rVV10 gives HfNbSnS6 (R3) (remark: without LO-TO splitting) a highest zone-center phonon frequency of 338 cm-1.
r²SCAN predicts that zinc-blende indium(III) antimonide (F-43m) ((001) plane strained biaxially by +3%, remaining dimensions unchanged) has an energy relative to the unstrained cell of 17.33 meV/atom and a mean in-plane stress, positive in tension of 2.485 GPa.
GGA-PBEsol gives ZrTiPd (I4mm) a theoretical band gap of 0.00 eV.
HISS predicts that Ni3Si (I4/mmm) has a theoretical band gap of 0.00 eV. When Ni3Si (Pm-3m) is measured, the band gap is 0 eV (metallic, no gap).
rVV10 gives Nb3S5Se (P3m1) a bulk modulus of 51 GPa.
GGA-PBEsol gives Ga3AlPN3 (Pm) (+1.6% strain along the [100] axis, no transverse cell relaxation) an energy relative to the unstrained cell of 3.155 meV/atom and a uniaxial stress, positive in tension of 4.798 GPa.
DFT-LDA predicts that In2GaPBi2 (P3m1) (remark: doubtful: it includes the strain energy of another functional's geometry) has a formation energy of 0.03 eV/atom.
r²SCAN gives Mg2CdTe3 (Cmc21) a lowest optical phonon at the zone centre (negative if imaginary) of 35.28 cm⁻¹.